Relaxed structures from a DFT study of O on Sb's site in Al4Sb3As (P-43m)

They can include metastable forms and reference structures, such as a clean host or a free molecule. Learned potentials proposed many of the starting structures, and made any amorphous part.

A periodic cell (Al48As12OSb35, atomic moments summing to 0.3 μB), relaxed in r2SCAN+rVV10:
96
Lattice="6.0351 12.0703 6.0351 6.0351 6.0351 -12.0703 -6.0351 12.0703 -6.0351" pbc="T T T"
Al 1.32 19.528 -16.718
Sb 0.011 15.092 -15.089
Sb 2.965 18.142 -15.124
Al 1.447 16.688 -13.523
Al 4.526 19.574 -13.526
Al 4.489 25.497 -13.509
Al 4.623 13.436 -13.428
As 0.004 18.274 -12.206
Sb 2.866 21.158 -12.174
As 0.033 12.043 -12.067
Sb -2.975 15.095 -12.083
Sb 3.031 15.094 -12.077
As 5.993 18.13 -12.074
As 6.014 24.122 -12.061
Sb 3.195 9.069 -11.91
As 6.036 11.927 -11.896
Al -1.409 16.742 -10.708
Al 4.527 22.675 -10.658
Al 1.504 13.476 -10.627
Al 7.479 13.507 -10.607
Al 4.579 16.665 -10.607
Al 1.444 19.565 -10.623
Al 7.465 19.563 -10.627
Al 7.481 25.566 -10.605
Al 4.882 10.318 -10.123
Sb 0.007 15.091 -9.105
Sb 9.036 18.122 -9.052
Sb 3.208 6.209 -9.046
Sb 0.036 9.051 -9.048
Sb 8.879 11.933 -9.012
Sb 3.089 12.012 -9.039
Sb 6.025 15.088 -9.044
Sb 3 18.112 -9.043
Sb 6.046 21.144 -9.038
Sb 3.01 24.133 -9.048
O 5.693 9.511 -8.556
Al 4.86 7.979 -7.743
Al 7.058 10.442 -7.638
Al 1.452 10.651 -7.457
Al -1.462 13.511 -7.5
Al 4.552 13.544 -7.458
Al 1.414 16.657 -7.483
Al 7.473 16.663 -7.484
Al 10.624 19.547 -7.478
Al 4.591 19.558 -7.483
Al 1.443 22.693 -7.468
Al 4.618 25.569 -7.491
Al 7.583 22.668 -7.416
As 0.042 6.036 -6.056
Sb 3.071 9.078 -6.07
As -0.016 12.077 -6.016
As 5.981 12.056 -6.041
Sb -3.048 15.056 -6.026
Sb 2.994 15.118 -6.014
Sb 9.034 15.084 -6.033
As -0.044 18.089 -6.024
As 6.048 18.12 -6.026
Sb 3.014 21.116 -6.028
Al 1.494 7.482 -4.614
Al -1.471 10.611 -4.574
Al 1.431 13.534 -4.569
Al 7.476 13.495 -4.604
Al -1.506 16.646 -4.568
Al 4.6 16.67 -4.578
Al 10.628 16.656 -4.599
Al 1.432 19.53 -4.598
Al 7.531 19.552 -4.593
Al 4.607 22.674 -4.585
Al 4.554 10.651 -4.549
Sb 0.012 3.019 -3.005
Sb -2.979 6.022 -3.004
Sb 3.033 6.028 -3.016
Sb 0.008 9.018 -2.997
Sb 6.026 9.065 -3.008
Sb 3.013 12.114 -2.98
Sb -0.026 15.1 -3.003
Sb 6.109 15.142 -3.019
Sb 3.017 18.109 -3.014
Sb -0.074 21.038 -3.028
Sb 3.009 24.112 -3.032
Al 7.616 16.746 -1.471
Al 4.61 19.549 -1.457
Al 1.441 22.606 -1.496
Al 1.449 4.59 -1.418
Al 4.574 7.5 -1.439
Al 1.427 10.642 -1.437
Al 4.626 13.571 -1.44
Al 1.443 16.66 -1.444
As -0.007 24.06 -0.079
Sb 2.996 9.065 0.013
As 6.04 12.084 0.011
Sb 3.019 15.102 0.009
Sb 3.02 21.09 0.001
Al 7.499 13.537 1.448
Al 4.623 16.657 1.439
Al 4.58 10.631 1.458

A periodic cell (Al24As6OSb17, charge +1), relaxed in r2SCAN+rVV10 with forces of up to 0.41 eV/Å left:
48
Lattice="-6.0351 -6.0351 6.0351 -6.0351 6.0351 6.0351 -6.0351 0 -12.0703" pbc="T T T"
Al -7.505 -1.459 -10.585
Sb -8.851 0.184 -9.003
Al -10.521 -1.374 -7.567
Al -7.167 1.776 -7.494
Al -10.62 4.476 -7.465
As -12.001 0.026 -6.086
Sb -9.054 -2.986 -6.047
As -6.071 0.035 -6.012
Sb -9.029 2.965 -5.998
Al -10.419 -4.84 -4.795
Al -7.519 -1.408 -4.545
Al -10.586 1.405 -4.531
Al -4.589 1.401 -4.536
Sb -15.096 -0.028 -2.955
Sb -3.003 -0.032 -2.974
Sb -6.132 2.928 -2.991
Sb -12.078 2.994 -3.013
Sb -9.277 -0.24 -2.925
O -12.066 -3.084 -2.118
Al -10.979 -1.869 -1.472
Al -4.608 -1.488 -1.435
Al -7.616 1.314 -1.45
Al -13.486 1.413 -1.41
Al -10.703 4.549 -1.367
Sb -9.112 -3.043 0.028
As -12.102 -0.106 -0.005
As -6.053 -0.027 -0.004
Sb -9.085 2.97 0.012
Al -7.522 -1.452 1.425
Al -10.658 1.376 1.432
Al -7.511 4.565 1.436
Al -13.573 -1.445 1.497
Al -4.575 1.389 1.464
Sb -5.984 -2.971 2.977
Sb -9.095 -0.049 3.037
Sb -12.086 2.995 2.99
Sb -6.045 2.985 2.979
Sb -15.135 -0.016 3.138
Al -7.418 -4.569 4.531
Al -10.687 -1.507 4.584
Al -7.511 1.446 4.563
Al -13.517 1.483 4.634
Sb -9.048 -3.086 6.009
As -12.087 -0.027 6.037
As -6.066 5.981 6.001
Sb -9.056 2.999 6.054
Al -7.695 -1.196 7.201
Al -10.624 1.409 7.472

A periodic cell (Al24As6OSb17, charge -1), relaxed in r2SCAN+rVV10 with forces of up to 0.10 eV/Å left:
48
Lattice="-6.0351 -6.0351 6.0351 -6.0351 6.0351 6.0351 -6.0351 0 -12.0703" pbc="T T T"
Al -7.269 1.49 -7.928
As -6.067 0.058 -6.167
Sb -8.853 2.995 -6.217
Sb -9.287 -3.058 -5.877
As -12.067 -0.119 -5.848
Al -7.566 -1.394 -4.661
Al -10.526 1.472 -4.689
Al -4.632 1.512 -4.667
Al -11.046 -4.576 -4.348
Al -12.846 -1.899 -3.763
O -12.377 -3.802 -3.323
Sb -6.094 -2.98 -3.054
Sb -14.968 -0.123 -3.029
Sb -9.033 0.073 -3.019
Sb -3.064 0.06 -3.048
Sb -12.084 2.974 -3.023
Al -11.007 -1.295 -1.8
Al -4.613 -1.437 -1.477
Al -16.612 -1.42 -1.425
Al -13.656 1.48 -1.371
Al -7.458 1.477 -1.435
Al -10.633 4.539 -1.435
Sb -9.269 -2.902 -0.222
As -6.036 0.005 0.005
As -0.066 -0.037 0.009
As -12.098 0.091 0.019
Sb -9.04 3.013 0.046
Al -7.566 -1.49 1.359
Al -13.524 -1.397 1.432
Al -4.545 1.453 1.441
Al -10.617 1.451 1.497
Al -7.472 4.585 1.51
Sb -6.069 -3.042 2.983
Sb -3.047 -0.072 3.016
Sb -15.206 0.018 2.999
Sb -9.03 -0.033 3.049
Sb -12.03 -2.952 3.067
Sb -6.017 2.977 3.087
Al -7.541 -4.558 4.628
Al -4.661 -1.444 4.633
Al -13.6 1.472 4.572
Al -10.505 -1.477 4.734
Al -7.431 1.338 4.686
As -12.096 0.003 6.042
Sb -9.092 2.963 5.992
Sb -8.824 -2.945 6.307
Al -10.581 1.371 7.513
Al -7.533 4.512 7.465

A periodic cell (Al24As6OSb17, charge +1), relaxed in HSE06:
48
Lattice="-6.0351 -6.0351 6.0351 -6.0351 6.0351 6.0351 -6.0351 0 -12.0703" pbc="T T T"
Sb -8.9 0.164 -9.049
Al -7.267 1.954 -7.751
As -6.053 0.181 -6.193
Sb -9.024 -2.954 -6.117
Sb -8.996 3.034 -6.049
As -12.069 -0.164 -5.876
Al -10.298 -4.908 -4.947
Al -7.477 -1.341 -4.67
Al -10.575 1.403 -4.631
Al -4.572 1.439 -4.61
Al -13.526 4.571 -4.564
Al -13.303 -1.72 -4.101
Sb -12.025 3.002 -3.06
Sb -9.195 -0.149 -3.021
Sb -15.053 -0.048 -2.993
Sb -2.986 0.019 -3.025
Sb -6.016 2.954 -2.961
O -12.408 -2.641 -2.629
Al -11.035 -1.691 -1.684
Al -4.571 -1.467 -1.497
Al -13.492 1.44 -1.479
Al -7.572 1.368 -1.469
Al -10.66 4.591 -1.44
Sb -9.199 -3.01 -0.144
As -12.092 -0.065 -0.053
As -6.049 -0.036 -0.045
Sb -9.062 3.015 -0.009
Al -7.552 -1.473 1.354
Al -10.602 1.392 1.411
Al -4.575 1.401 1.411
Al -13.476 -1.475 1.485
Al -7.466 4.548 1.475
Sb -5.993 -2.978 2.944
Sb -12.063 3.041 2.912
Sb -9.057 -0.056 3.025
Sb -6.033 2.916 3.041
Sb -15.07 -0.019 3.051
Al -4.554 -1.351 4.539
Al -7.454 -4.516 4.55
Al -13.499 1.505 4.561
Al -4.58 4.531 4.566
Al -10.559 -1.495 4.673
Al -7.477 1.331 4.669
As -12.071 -0.008 6.031
Sb -9.039 3.005 6.021
As -6.073 5.994 5.973
Sb -8.902 -3.026 6.197
Al -10.58 1.411 7.46

A periodic cell (Al24As6OSb17, net moment 1 μB), relaxed in HSE06:
48
Lattice="-6.0351 -6.0351 6.0351 -6.0351 6.0351 6.0351 -6.0351 0 -12.0703" pbc="T T T"
Sb -8.873 0.153 -9.068
Al -7.207 1.925 -7.778
Al -10.532 -1.368 -7.522
Al -10.576 4.537 -7.509
As -6.046 0.157 -6.196
Sb -9.064 -3.019 -6.078
Sb -8.97 3.002 -6.074
As -12.04 -0.17 -5.897
Al -10.717 -4.589 -4.662
Al -7.506 -1.372 -4.703
Al -10.569 1.411 -4.633
Al -4.585 1.439 -4.613
Al -13.215 -1.778 -4.123
Sb -12.033 3.002 -3.06
Sb -15.003 -0.085 -3.033
Sb -9.183 -0.148 -3.022
Sb -2.995 0.009 -3.039
Sb -6.037 2.97 -2.979
O -12.396 -2.585 -2.561
Al -11.02 -1.66 -1.645
Al -4.57 -1.482 -1.501
Al -13.517 1.443 -1.471
Al -7.561 1.363 -1.474
Al -10.626 4.606 -1.472
Sb -9.187 -3.012 -0.133
As -12.096 -0.046 -0.037
As -6.037 -0.041 -0.044
Sb -9.061 3.008 -0.018
Al -7.53 -1.49 1.364
Al -10.608 1.403 1.42
Al -4.554 1.403 1.407
Al -13.524 -1.447 1.477
Al -7.463 4.535 1.467
Sb -12.083 3.037 2.922
Sb -5.974 -2.996 2.959
Sb -9.047 -0.058 3.019
Sb -15.132 0.039 2.979
Sb -6.013 2.919 3.037
Al -13.534 1.466 4.542
Al -7.441 -4.563 4.555
Al -10.556 -1.506 4.663
Al -7.455 1.324 4.66
As -6.031 5.978 5.95
As -12.071 -0.017 6.023
Sb -9.034 2.988 6.014
Sb -8.884 -3.032 6.177
Al -10.566 1.389 7.463
Al -7.465 4.578 7.459

A periodic cell (Al24As6OSb17, charge -1), relaxed in HSE06 with forces of up to 0.24 eV/Å left:
48
Lattice="-6.0351 -6.0351 6.0351 -6.0351 6.0351 6.0351 -6.0351 0 -12.0703" pbc="T T T"
Sb -8.777 0.264 -9.101
Al -10.402 -1.31 -7.627
Al -7.174 1.821 -7.424
Sb -9.047 -3.021 -6.136
As -6.068 0.036 -6.02
Sb -9.078 3.026 -6.004
Al -11.099 -4.046 -4.706
Al -12.996 -1.974 -4.725
Al -13.444 4.658 -4.656
Al -7.548 -1.456 -4.613
Al -10.625 1.39 -4.597
Al -4.62 1.463 -4.564
Sb -14.793 -0.283 -3.186
Sb -3.015 -0.023 -3.071
Sb -12.07 3.024 -3.056
Sb -6.054 -3.022 -3.042
Sb -9.267 -0.221 -2.968
Sb -6.18 3.041 -3.049
O -12.067 -3.001 -1.9
Al -4.565 -1.477 -1.474
Al -16.563 -1.42 -1.519
Al -7.597 1.348 -1.506
Al -13.527 1.384 -1.529
Al -10.659 4.67 -1.501
Al -10.95 -1.78 -1.352
Sb -9.084 3.035 -0.082
Sb -9.055 -3.016 0.047
As -12.133 -0.018 0.018
As -6.011 0.007 -0.04
Al -7.413 -1.469 1.428
Al -10.63 1.454 1.403
Al -4.503 1.486 1.371
Al -7.475 4.558 1.385
Al -13.726 -1.293 1.502
Sb -5.855 -3.023 2.946
Sb -15.385 0.309 2.926
Sb -9.034 -0.007 2.966
Sb -5.992 3.02 2.971
Al -7.446 -4.577 4.458
Al -10.647 -1.463 4.519
Al -7.437 1.423 4.551
Al -13.594 1.461 4.557
Sb -9 -3.006 5.913
As -5.952 -0.064 5.943
As -12.065 0.005 5.981
Sb -8.99 3.018 6.015
Al -10.453 1.315 7.45
As -12.022 0.067 11.96

A periodic cell (Al24As6OSb17, charge -3), relaxed in HSE06 with forces of up to 0.14 eV/Å left:
48
Lattice="-6.0351 -6.0351 6.0351 -6.0351 6.0351 6.0351 -6.0351 0 -12.0703" pbc="T T T"
Sb -8.859 0.197 -8.947
Al -10.555 -1.304 -7.508
As -6.09 0.089 -6.116
Sb -8.964 2.945 -6.14
As -12.073 -0.069 -5.96
Sb -9.229 -3.008 -5.944
Al -4.602 1.49 -4.656
Al -7.586 -1.354 -4.611
Al -10.58 1.434 -4.613
Al -10.981 -4.568 -4.538
Al -12.758 -1.864 -3.988
O -12.321 -3.754 -3.672
Sb -6.098 -2.99 -3.062
Sb -14.983 -0.165 -3.086
Sb -3.034 0.04 -3.037
Sb -12.122 2.979 -3.004
Sb -9.217 -0.111 -2.913
Al -12.826 -3.977 -1.815
Al -11.353 -1.666 -1.654
Al -4.6 -1.458 -1.467
Al -7.518 1.402 -1.511
Al -7.564 -4.532 -1.427
Al -16.603 -1.462 -1.437
Al -13.681 1.449 -1.415
Al -10.691 4.579 -1.408
Sb -9.201 -2.9 -0.143
As -12.184 0.049 0.037
As -6.02 0.019 -0.005
Sb -9.047 3.006 -0.012
Al -7.513 -1.492 1.381
Al -13.65 -1.41 1.45
Al -10.643 1.441 1.447
Al -4.469 1.436 1.435
Al -1.517 -1.433 1.489
Al -7.473 4.572 1.464
Sb -12.079 -2.97 3.026
Sb -5.992 -2.974 3.015
Sb -9.045 -0.021 3.019
Sb -15.241 0.076 3.03
Sb -5.992 2.986 3.01
Al -7.516 -4.525 4.604
Al -7.43 1.401 4.62
Al -10.54 -1.498 4.676
As -12.08 0.007 6.029
Sb -9.066 2.984 6.031
As -6.105 5.963 5.971
Sb -8.85 -2.907 6.237
Al -10.585 1.381 7.539

A periodic cell (Al24As6OSb17, charge -2, net moment 1 μB), relaxed in HSE06 with forces of up to 0.25 eV/Å left:
48
Lattice="-6.0351 -6.0351 6.0351 -6.0351 6.0351 6.0351 -6.0351 0 -12.0703" pbc="T T T"
Sb -8.782 0.246 -9.104
Al -10.413 -1.31 -7.595
Al -7.166 1.81 -7.444
Sb -9.135 -3.053 -6.065
As -6.066 0.021 -6.036
Sb -9.07 3.031 -6.016
Al -12.967 -1.897 -4.667
Al -11.216 -4.099 -4.555
Al -7.575 -1.462 -4.64
Al -10.638 1.409 -4.615
Al -4.598 1.436 -4.587
Sb -14.821 -0.241 -3.186
Sb -6.065 -3.01 -3.06
Sb -2.994 -0.031 -3.079
Sb -12.093 3.022 -3.052
Sb -6.139 3.01 -3.064
Sb -9.27 -0.209 -2.982
O -12.066 -2.98 -1.836
Al -4.561 -1.486 -1.489
Al -7.589 1.349 -1.518
Al -13.581 1.41 -1.495
Al -10.642 4.66 -1.517
Al -10.943 -1.755 -1.34
As -6.01 -0.005 -0.057
Sb -9.076 3.032 -0.084
Sb -9.036 -3.027 0.021
As -12.139 -0.001 0.022
Al -4.493 1.474 1.345
Al -7.42 -1.469 1.423
Al -10.631 1.457 1.4
Al -7.455 4.563 1.366
Al -13.693 -1.32 1.515
Sb -15.328 0.265 2.921
Sb -5.977 3.016 2.923
Sb -5.874 -3.002 2.965
Sb -9.04 -0.006 2.963
Al -7.438 -4.583 4.482
Al -10.631 -1.486 4.527
Al -13.569 1.426 4.532
Al -7.429 1.462 4.513
Sb -8.971 -2.985 5.94
As -5.975 -0.007 5.911
As -12.045 0.007 5.979
Sb -8.996 3.014 6.014
Al -7.401 4.666 7.393
Al -10.472 1.334 7.472
Al -10.535 -1.426 10.524
As -11.997 0.042 11.94

A periodic cell (Al24As6OSb17, charge +1), relaxed in DD-RSH-CAM with forces of up to 0.28 eV/Å left:
48
Lattice="-6.0351 -6.0351 6.0351 -6.0351 6.0351 6.0351 -6.0351 0 -12.0703" pbc="T T T"
Sb -8.898 0.167 -9.047
Al -7.262 1.957 -7.756
As -6.055 0.185 -6.196
Sb -9.026 -2.952 -6.116
Sb -8.993 3.032 -6.05
As -12.071 -0.168 -5.872
Al -10.306 -4.901 -4.94
Al -7.476 -1.336 -4.673
Al -10.574 1.4 -4.633
Al -4.573 1.438 -4.611
Al -13.526 4.572 -4.564
Al -13.297 -1.725 -4.097
Sb -12.024 3 -3.061
Sb -9.197 -0.152 -3.019
Sb -15.051 -0.051 -2.995
Sb -2.985 0.02 -3.025
Sb -6.015 2.954 -2.96
O -12.405 -2.642 -2.631
Al -11.039 -1.696 -1.688
Al -4.572 -1.467 -1.497
Al -13.492 1.44 -1.477
Al -7.573 1.366 -1.469
Al -10.663 4.592 -1.439
Sb -9.202 -3.009 -0.146
As -12.091 -0.068 -0.056
As -6.05 -0.036 -0.045
Sb -9.062 3.016 -0.009
Al -7.553 -1.473 1.352
Al -10.603 1.389 1.408
Al -4.575 1.399 1.41
Al -13.476 -1.474 1.485
Al -7.465 4.549 1.475
Sb -5.992 -2.977 2.943
Sb -12.063 3.042 2.909
Sb -9.057 -0.057 3.026
Sb -6.034 2.914 3.042
Sb -15.071 -0.017 3.054
Al -4.556 -1.347 4.539
Al -7.453 -4.514 4.552
Al -13.498 1.507 4.562
Al -4.581 4.532 4.568
Al -10.559 -1.495 4.675
Al -7.476 1.327 4.673
As -12.071 -0.008 6.031
Sb -9.039 3.006 6.021
As -6.075 5.996 5.974
Sb -8.899 -3.025 6.2
Al -10.579 1.409 7.46

A periodic cell (Al24As6OSb17, net moment 1 μB), relaxed in DD-RSH-CAM with forces of up to 0.13 eV/Å left:
48
Lattice="-6.0351 -6.0351 6.0351 -6.0351 6.0351 6.0351 -6.0351 0 -12.0703" pbc="T T T"
Sb -8.873 0.161 -9.06
Al -7.208 1.944 -7.776
Al -10.533 -1.367 -7.519
Al -10.579 4.537 -7.51
As -6.051 0.165 -6.194
Sb -9.054 -3.018 -6.083
Sb -8.973 3.001 -6.07
As -12.043 -0.172 -5.895
Al -10.701 -4.594 -4.681
Al -7.506 -1.367 -4.698
Al -10.568 1.405 -4.635
Al -4.585 1.438 -4.614
Al -13.496 4.586 -4.605
Al -13.208 -1.788 -4.102
Sb -12.029 3 -3.062
Sb -9.19 -0.153 -3.018
Sb -15.004 -0.087 -3.037
Sb -2.99 0.01 -3.038
Sb -6.037 2.968 -2.981
O -12.407 -2.583 -2.551
Al -11.04 -1.672 -1.655
Al -4.569 -1.484 -1.503
Al -13.514 1.44 -1.474
Al -7.561 1.359 -1.474
Al -10.633 4.615 -1.473
Sb -9.194 -3.011 -0.138
As -12.096 -0.049 -0.039
As -6.036 -0.044 -0.045
Sb -9.065 3.008 -0.026
Al -7.531 -1.492 1.36
Al -10.607 1.4 1.418
Al -4.551 1.401 1.401
Al -13.525 -1.446 1.479
Al -7.465 4.531 1.464
Sb -12.085 3.035 2.92
Sb -5.974 -2.995 2.959
Sb -9.046 -0.061 3.02
Sb -15.129 0.042 2.979
Sb -6.009 2.917 3.032
Al -13.533 1.468 4.544
Al -7.44 -4.56 4.561
Al -10.556 -1.509 4.665
Al -7.454 1.324 4.661
As -6.028 5.977 5.947
As -12.07 -0.02 6.025
Sb -9.028 2.993 6.017
Sb -8.88 -3.024 6.184
Al -10.566 1.391 7.461

A periodic cell (Al24As6OSb17, charge -1), relaxed in DD-RSH-CAM with forces of up to 0.23 eV/Å left:
48
Lattice="-6.0351 -6.0351 6.0351 -6.0351 6.0351 6.0351 -6.0351 0 -12.0703" pbc="T T T"
Al -7.414 -1.372 -10.685
Sb -8.776 0.269 -9.089
Al -10.405 -1.309 -7.624
Al -7.155 1.838 -7.414
Sb -9.04 -3.022 -6.139
As -6.064 0.038 -6.019
Sb -9.075 3.029 -6.004
Al -11.09 -4.053 -4.718
Al -12.993 -1.961 -4.737
Al -7.552 -1.447 -4.614
Al -10.62 1.386 -4.597
Al -4.615 1.457 -4.562
Sb -14.796 -0.281 -3.193
Sb -3.01 -0.025 -3.068
Sb -12.066 3.026 -3.061
Sb -6.178 3.038 -3.054
Sb -6.061 -3.02 -3.047
Sb -9.273 -0.228 -2.96
O -12.065 -3.002 -1.885
Al -4.57 -1.476 -1.476
Al -16.559 -1.419 -1.521
Al -7.598 1.347 -1.509
Al -13.526 1.381 -1.536
Al -10.657 4.675 -1.505
Al -10.965 -1.797 -1.345
Sb -9.088 3.032 -0.081
Sb -9.054 -3.021 0.043
As -12.137 -0.019 0.016
As -6.015 0.005 -0.039
Al -7.418 -1.47 1.428
Al -10.634 1.447 1.403
Al -4.5 1.478 1.372
Al -7.474 4.558 1.383
Al -13.725 -1.293 1.504
Sb -15.382 0.312 2.921
Sb -5.861 -3.02 2.951
Sb -9.036 -0.008 2.971
Sb -5.986 3.021 2.967
Al -7.447 -4.579 4.465
Al -10.648 -1.467 4.522
Al -7.44 1.432 4.546
Al -13.592 1.455 4.552
Sb -9 -3.004 5.919
As -5.954 -0.055 5.936
As -12.064 0.004 5.982
Sb -8.994 3.021 6.018
Al -10.458 1.318 7.453
As -12.023 0.061 11.959

A periodic cell (Al24As6OSb17, charge -3), relaxed in DD-RSH-CAM with forces of up to 0.44 eV/Å left:
48
Lattice="-6.0351 -6.0351 6.0351 -6.0351 6.0351 6.0351 -6.0351 0 -12.0703" pbc="T T T"
Sb -8.857 0.201 -8.942
Al -10.555 -1.302 -7.505
As -6.093 0.093 -6.12
Sb -8.959 2.941 -6.145
As -12.076 -0.073 -5.955
Sb -9.233 -3.009 -5.94
Al -4.604 1.49 -4.658
Al -7.588 -1.351 -4.615
Al -10.579 1.433 -4.615
Al -10.986 -4.566 -4.534
Al -12.756 -1.87 -3.989
O -12.321 -3.753 -3.67
Sb -6.1 -2.988 -3.065
Sb -14.976 -0.171 -3.09
Sb -3.033 0.041 -3.037
Sb -12.122 2.977 -3.005
Sb -9.221 -0.114 -2.911
Al -12.825 -3.978 -1.82
Al -11.351 -1.666 -1.653
Al -4.601 -1.458 -1.467
Al -7.518 1.401 -1.511
Al -7.562 -4.532 -1.427
Al -16.602 -1.46 -1.436
Al -13.683 1.449 -1.414
Al -10.693 4.58 -1.408
Sb -9.204 -2.898 -0.148
As -12.184 0.049 0.036
As -6.021 0.019 -0.005
Sb -9.047 3.006 -0.014
Al -7.513 -1.492 1.379
Al -13.652 -1.409 1.45
Al -10.643 1.44 1.446
Al -4.468 1.434 1.433
Al -1.518 -1.431 1.49
Al -7.471 4.572 1.464
Sb -12.078 -2.968 3.026
Sb -5.991 -2.973 3.015
Sb -9.045 -0.021 3.02
Sb -15.243 0.078 3.03
Sb -5.99 2.984 3.011
Al -7.516 -4.524 4.607
Al -7.428 1.399 4.623
Al -10.54 -1.497 4.679
As -12.08 0.008 6.029
Sb -9.066 2.983 6.032
As -6.104 5.964 5.973
Sb -8.847 -2.903 6.242
Al -10.584 1.378 7.54

A periodic cell (Al24As6OSb17, charge -2, net moment 1 μB), relaxed in DD-RSH-CAM with forces of up to 0.24 eV/Å left:
48
Lattice="-6.0351 -6.0351 6.0351 -6.0351 6.0351 6.0351 -6.0351 0 -12.0703" pbc="T T T"
Sb -8.768 0.253 -9.101
Al -10.406 -1.306 -7.594
Al -7.15 1.822 -7.438
Sb -9.132 -3.053 -6.062
As -6.066 0.021 -6.039
Sb -9.068 3.032 -6.016
Al -12.97 -1.889 -4.669
Al -11.208 -4.101 -4.561
Al -7.573 -1.458 -4.638
Al -10.64 1.41 -4.615
Al -4.598 1.43 -4.586
Sb -14.82 -0.243 -3.19
Sb -6.064 -3.014 -3.063
Sb -2.987 -0.029 -3.075
Sb -6.144 3.008 -3.065
Sb -9.282 -0.217 -2.986
Sb -12.094 3.023 -3.05
O -12.065 -2.986 -1.824
Al -4.565 -1.483 -1.491
Al -7.594 1.339 -1.521
Al -13.583 1.409 -1.495
Al -10.64 4.662 -1.517
Al -10.961 -1.77 -1.344
As -6.008 -0.001 -0.057
Sb -9.076 3.03 -0.086
Sb -9.039 -3.028 0.018
As -12.142 -0.005 0.015
Al -4.49 1.473 1.348
Al -7.418 -1.466 1.42
Al -10.634 1.451 1.394
Al -7.451 4.563 1.364
Al -13.693 -1.316 1.513
Sb -15.332 0.267 2.914
Sb -5.977 3.015 2.927
Sb -5.871 -2.997 2.968
Sb -9.039 -0.006 2.964
Al -7.435 -4.578 4.489
Al -10.636 -1.485 4.526
Al -13.569 1.424 4.529
Al -7.428 1.459 4.519
Sb -8.973 -2.978 5.945
As -5.971 -0.01 5.913
As -12.046 0.01 5.977
Sb -9.002 3.016 6.012
Al -7.399 4.665 7.391
Al -10.476 1.332 7.473
Al -10.535 -1.423 10.526
As -11.995 0.044 11.944
